According to r²SCAN, Mg2C3 (No. 12) (at T = 300 K) has a cutoff frequency for 50% of the phonon heat transport in 100 nm grains of 175 cm⁻¹ and a cutoff frequency for 90% of the phonon heat transport in 100 nm grains of 324 cm⁻¹.

At the r²SCAN level, YGaO3 (No. 15) (at T = 600 K) shows a cutoff frequency for 50% of the phonon heat transport in 100 nm grains of 74 cm⁻¹ and a cutoff frequency for 90% of the phonon heat transport in 100 nm grains of 233 cm⁻¹.

At the r2SCAN+U level, Fe3B7O13Cl (R3c) (at 300 K) shows a cutoff frequency for 50% of the phonon heat transport in 100 nm grains of 91 cm⁻¹ and a cutoff frequency for 90% of the phonon heat transport in 100 nm grains of 330 cm⁻¹.

At the r2SCAN+rVV10 level, SrUP2S8 (No. 135) (at T = 300 K) shows a cutoff frequency for 50% of the phonon heat transport in 100 nm grains of 33 cm⁻¹ and a cutoff frequency for 90% of the phonon heat transport in 100 nm grains of 85 cm⁻¹.

According to r²SCAN, Li2B4O7 (No. 110) (at T = 600 K) has a cutoff frequency for 50% of the phonon heat transport in 100 nm grains of 70 cm⁻¹ and a cutoff frequency for 90% of the phonon heat transport in 100 nm grains of 651 cm⁻¹.

According to r2SCAN+rVV10, RhBr3 (C2/m) (at 300 K) has a cutoff frequency for 50% of the phonon heat transport in 100 nm grains of 48 cm⁻¹ and a cutoff frequency for 90% of the phonon heat transport in 100 nm grains of 110 cm⁻¹.

According to r²SCAN, PtCrSnO6 (No. 102) (at T = 600 K) has a cutoff frequency for 50% of the phonon heat transport in 100 nm grains of 98 cm⁻¹ and a cutoff frequency for 90% of the phonon heat transport in 100 nm grains of 206 cm⁻¹.

According to r²SCAN, YSnF7 (No. 14) (at T = 600 K) has a cutoff frequency for 50% of the phonon heat transport in 100 nm grains of 48 cm⁻¹ and a cutoff frequency for 90% of the phonon heat transport in 100 nm grains of 226 cm⁻¹.

According to r2SCAN+U, monoclinic FePO4 (P21/c) (at 300 K) has a cutoff frequency for 50% of the phonon heat transport in 100 nm grains of 59 cm⁻¹ and a cutoff frequency for 90% of the phonon heat transport in 100 nm grains of 215 cm⁻¹.

At the r²SCAN level, beta-Y2NCl3 (C2/m) (at 600 K) shows a cutoff frequency for 50% of the phonon heat transport in 100 nm grains of 63 cm⁻¹ and a cutoff frequency for 90% of the phonon heat transport in 100 nm grains of 212 cm⁻¹.

At the r²SCAN level, K4Be3O5 (No. 15) (at T = 300 K) shows a cutoff frequency for 50% of the phonon heat transport in 100 nm grains of 289 cm⁻¹ and a cutoff frequency for 90% of the phonon heat transport in 100 nm grains of 466 cm⁻¹.

According to r2SCAN+rVV10, K2TcI6 (No. 14) (at T = 300 K) has a cutoff frequency for 50% of the phonon heat transport in 100 nm grains of 17 cm⁻¹ and a cutoff frequency for 90% of the phonon heat transport in 100 nm grains of 180 cm⁻¹.

At the r2SCAN+rVV10 level, RbHf2Br9 (No. 13) (at T = 300 K) shows a cutoff frequency for 50% of the phonon heat transport in 100 nm grains of 19 cm⁻¹ and a cutoff frequency for 90% of the phonon heat transport in 100 nm grains of 168 cm⁻¹.

At the r2SCAN+U level, Sr3CaMnO6 (No. 167) (at T = 300 K) shows a cutoff frequency for 50% of the phonon heat transport in 100 nm grains of 95 cm⁻¹ and a cutoff frequency for 90% of the phonon heat transport in 100 nm grains of 276 cm⁻¹.

At the r²SCAN level, BaCu(TeO3)2 (C2/c) (at 300 K) shows a cutoff frequency for 50% of the phonon heat transport in 100 nm grains of 46 cm⁻¹ and a cutoff frequency for 90% of the phonon heat transport in 100 nm grains of 225 cm⁻¹.

According to r2SCAN+U, MgNiMn3O8 (No. 166) (at T = 300 K) has a cutoff frequency for 50% of the phonon heat transport in 100 nm grains of 120 cm⁻¹ and a cutoff frequency for 90% of the phonon heat transport in 100 nm grains of 343 cm⁻¹.